(310)-oriented cubic Mn3AuN surface (Pm-3m, No. 221); r2SCAN; E_surf 1.7 J m⁻²